DFT results

compound, space group, method, remark, net magnetic moment μ [μ_B/atom]
Co3Al4, R-3m, r2SCAN, the magnetic order is undecided, 0.00
Zr3CuC, Cmcm, r2SCAN, -, 0.00